Simulation summary

Al in fcc Ir at the Σ = 11 symmetric tilt boundary, GB plane (113), rotation axis [1-10] (most stable site, solute coverage of 1 atom per 0.86 nm²) was studied in r²SCAN, where its distance from the Al solute to the nearest Ir atom equals 2.52 Å, its Bader charge of solute Al equals 2.29 e and its Voronoi cell volume of the Al solute equals 14.5 Å^3.